Calculated properties

compound & space group & system & method & remark & result \\
\hline
ZrCuSiAs & P4/nmm & crystal structure from r2SCAN & hybrid DFT (HSE06) & - & product ρλ of resistivity and mean free path (constant mean free path, along a) 25.3 ×10⁻¹⁶ Ω m²; product ρλ of resistivity and mean free path (constant mean free path, along c) 73.7 ×10⁻¹⁶ Ω m²; product ρλ of resistivity and mean free path (constant mean free path, from the conductivity's mean over directions) 32.4 ×10⁻¹⁶ Ω m² \\
Zr2Au & I4/mmm & r2SCAN structure & LAK & the lattice has imaginary phonons at 295 K in one or more functionals & product ρλ of resistivity and mean free path (constant mean free path, along a) 19.3 ×10⁻¹⁶ Ω m²; product ρλ of resistivity and mean free path (constant mean free path, along c) 23.5 ×10⁻¹⁶ Ω m²; product ρλ of resistivity and mean free path (constant mean free path, from the conductivity's mean over directions) 20.5 ×10⁻¹⁶ Ω m² \\
CrB-type HfPt & - & r2SCAN-relaxed structure, a < c < b & r2SCAN with spin–orbit coupling & the lattice has imaginary phonons at 295 K in one or more functionals & product ρλ of resistivity and mean free path (constant mean free path, along a) 12.8 ×10⁻¹⁶ Ω m²; product ρλ of resistivity and mean free path (constant mean free path, along b) 23.6 ×10⁻¹⁶ Ω m²; product ρλ of resistivity and mean free path (constant mean free path, along c) 21.0 ×10⁻¹⁶ Ω m²; product ρλ of resistivity and mean free path (constant mean free path, from the conductivity's mean over directions) 17.8 ×10⁻¹⁶ Ω m² \\
YPdGa & Pnma & r2SCAN structure, axes b < a < c & DFT (r2SCAN) & - & product ρλ of resistivity and mean free path (constant mean free path, along a) 13.2 ×10⁻¹⁶ Ω m²; product ρλ of resistivity and mean free path (constant mean free path, along b) 13.6 ×10⁻¹⁶ Ω m²; product ρλ of resistivity and mean free path (constant mean free path, along c) 24.6 ×10⁻¹⁶ Ω m²; product ρλ of resistivity and mean free path (constant mean free path, from the conductivity's mean over directions) 15.8 ×10⁻¹⁶ Ω m² \\
Li2RhGa & F-43m & - & TASK & not checked against measurements & product ρλ of resistivity and mean free path (constant mean free path) 9.67 ×10⁻¹⁶ Ω m² \\
AlB2-type YB2 & - & crystal structure from r2SCAN & r2SCAN with spin–orbit coupling & - & product ρλ of resistivity and mean free path (constant mean free path, along a) 11.2 ×10⁻¹⁶ Ω m²; product ρλ of resistivity and mean free path (constant mean free path, along c) 15.1 ×10⁻¹⁶ Ω m²; product ρλ of resistivity and mean free path (constant mean free path, from the conductivity's mean over directions) 12.2 ×10⁻¹⁶ Ω m² \\
BaTl2 & P6_3/mmc & crystal structure from r2SCAN & DFT-PBEsol & - & product ρλ of resistivity and mean free path (constant mean free path, along a) 70.5 ×10⁻¹⁶ Ω m²; product ρλ of resistivity and mean free path (constant mean free path, along c) 84.1 ×10⁻¹⁶ Ω m²; product ρλ of resistivity and mean free path (constant mean free path, from the conductivity's mean over directions) 74.5 ×10⁻¹⁶ Ω m² \\
Li4RhH4 & I4/m & crystal structure from r2SCAN & DFT-PBEsol & - & product ρλ of resistivity and mean free path (constant mean free path, along a) 23.2 ×10⁻¹⁶ Ω m²; product ρλ of resistivity and mean free path (constant mean free path, along c) 15.2 ×10⁻¹⁶ Ω m²; product ρλ of resistivity and mean free path (constant mean free path, from the conductivity's mean over directions) 19.7 ×10⁻¹⁶ Ω m² \\
LiSr2Ge3 & Pnnm & r2SCAN structure, axes c < a < b & hybrid DFT (HSE06) & - & product ρλ of resistivity and mean free path (constant mean free path, along a) 81.7 ×10⁻¹⁶ Ω m²; product ρλ of resistivity and mean free path (constant mean free path, along b) 1230 ×10⁻¹⁶ Ω m²; product ρλ of resistivity and mean free path (constant mean free path, along c) 20.4 ×10⁻¹⁶ Ω m²; product ρλ of resistivity and mean free path (constant mean free path, from the conductivity's mean over directions) 48.4 ×10⁻¹⁶ Ω m² \\
body-centered cubic K & - & crystal structure from r2SCAN & hybrid DFT (HSE06) & - & product ρλ of resistivity and mean free path (constant mean free path) 22.9 ×10⁻¹⁶ Ω m² \\
SrNi2P4 & Fddd & r2SCAN-optimized geometry with lattice parameters a < b < c & DFT-PBEsol & - & product ρλ of resistivity and mean free path (constant mean free path, along a) 27.1 ×10⁻¹⁶ Ω m²; product ρλ of resistivity and mean free path (constant mean free path, along b) 17.3 ×10⁻¹⁶ Ω m²; product ρλ of resistivity and mean free path (constant mean free path, along c) 30.6 ×10⁻¹⁶ Ω m²; product ρλ of resistivity and mean free path (constant mean free path, from the conductivity's mean over directions) 23.6 ×10⁻¹⁶ Ω m² \\
Li2AuGa & F-43m & - & DFT-PBEsol & not checked against measurements & product ρλ of resistivity and mean free path (constant mean free path) 8.86 ×10⁻¹⁶ Ω m² \\
C40 NbGe2 & - & crystal structure from r2SCAN & LAK & - & product ρλ of resistivity and mean free path (constant mean free path, along a) 18.2 ×10⁻¹⁶ Ω m²; product ρλ of resistivity and mean free path (constant mean free path, along c) 18.7 ×10⁻¹⁶ Ω m²; product ρλ of resistivity and mean free path (constant mean free path, from the conductivity's mean over directions) 18.3 ×10⁻¹⁶ Ω m² \\
A15 V3Sb & - & crystal structure from r2SCAN & DFT-PBEsol & - & product ρλ of resistivity and mean free path (constant mean free path) 26.6 ×10⁻¹⁶ Ω m² \\
LaGa6 & P4/nbm & crystal structure from r2SCAN & hybrid DFT (HSE06) & - & product ρλ of resistivity and mean free path (constant mean free path, along a) 24.3 ×10⁻¹⁶ Ω m²; product ρλ of resistivity and mean free path (constant mean free path, along c) 69.6 ×10⁻¹⁶ Ω m²; product ρλ of resistivity and mean free path (constant mean free path, from the conductivity's mean over directions) 31.0 ×10⁻¹⁶ Ω m² \\
CaAu2Si2 & I4/mmm & crystal structure from r2SCAN & hybrid DFT (HSE06) & - & product ρλ of resistivity and mean free path (constant mean free path, along a) 16.3 ×10⁻¹⁶ Ω m²; product ρλ of resistivity and mean free path (constant mean free path, along c) 13.1 ×10⁻¹⁶ Ω m²; product ρλ of resistivity and mean free path (constant mean free path, from the conductivity's mean over directions) 15.0 ×10⁻¹⁶ Ω m² \\
alpha-MoSi2 & I4/mmm & r2SCAN structure & DFT (r2SCAN) & - & product ρλ of resistivity and mean free path (constant mean free path, along a) 64.6 ×10⁻¹⁶ Ω m²; product ρλ of resistivity and mean free path (constant mean free path, along c) 50.0 ×10⁻¹⁶ Ω m²; product ρλ of resistivity and mean free path (constant mean free path, from the conductivity's mean over directions) 58.9 ×10⁻¹⁶ Ω m² \\
LuNiAl & P-62m & crystal structure from r2SCAN & LAK & - & product ρλ of resistivity and mean free path (constant mean free path, along a) 16.8 ×10⁻¹⁶ Ω m²; product ρλ of resistivity and mean free path (constant mean free path, along c) 7.14 ×10⁻¹⁶ Ω m²; product ρλ of resistivity and mean free path (constant mean free path, from the conductivity's mean over directions) 11.6 ×10⁻¹⁶ Ω m² \\
Hg & R-3m & crystal structure from r2SCAN & r2SCAN with spin–orbit coupling & the lattice has imaginary phonons at 295 K in one or more functionals & product ρλ of resistivity and mean free path (constant mean free path, along a) 14.0 ×10⁻¹⁶ Ω m²; product ρλ of resistivity and mean free path (constant mean free path, along c) 10.2 ×10⁻¹⁶ Ω m²; product ρλ of resistivity and mean free path (constant mean free path, from the conductivity's mean over directions) 12.5 ×10⁻¹⁶ Ω m² \\
B2 IrAl & - & crystal structure from r2SCAN & DFT (r2SCAN) & - & product ρλ of resistivity and mean free path (constant mean free path) 24.0 ×10⁻¹⁶ Ω m² \\
Pd5HgP & P4/mmm & crystal structure from r2SCAN & hybrid DFT (HSE06) & - & product ρλ of resistivity and mean free path (constant mean free path, along a) 15.0 ×10⁻¹⁶ Ω m²; product ρλ of resistivity and mean free path (constant mean free path, along c) 13.6 ×10⁻¹⁶ Ω m²; product ρλ of resistivity and mean free path (constant mean free path, from the conductivity's mean over directions) 14.5 ×10⁻¹⁶ Ω m² \\
Hf5Ge3 & P6_3/mcm & crystal structure from r2SCAN & hybrid DFT (HSE06) & - & product ρλ of resistivity and mean free path (constant mean free path, along a) 31.0 ×10⁻¹⁶ Ω m²; product ρλ of resistivity and mean free path (constant mean free path, along c) 16.7 ×10⁻¹⁶ Ω m²; product ρλ of resistivity and mean free path (constant mean free path, from the conductivity's mean over directions) 24.1 ×10⁻¹⁶ Ω m² \\
SrPtIn4 & Cmcm & r2SCAN-relaxed structure, a < c < b & DFT-PBEsol & - & product ρλ of resistivity and mean free path (constant mean free path, along a) 13.8 ×10⁻¹⁶ Ω m²; product ρλ of resistivity and mean free path (constant mean free path, along b) 23.9 ×10⁻¹⁶ Ω m²; product ρλ of resistivity and mean free path (constant mean free path, along c) 18.6 ×10⁻¹⁶ Ω m²; product ρλ of resistivity and mean free path (constant mean free path, from the conductivity's mean over directions) 17.8 ×10⁻¹⁶ Ω m² \\
Sc2Ni2Sn & P4/mbm & crystal structure from r2SCAN & hybrid DFT (HSE06) & - & product ρλ of resistivity and mean free path (constant mean free path, along a) 20.5 ×10⁻¹⁶ Ω m²; product ρλ of resistivity and mean free path (constant mean free path, along c) 8.30 ×10⁻¹⁶ Ω m²; product ρλ of resistivity and mean free path (constant mean free path, from the conductivity's mean over directions) 13.8 ×10⁻¹⁶ Ω m² \\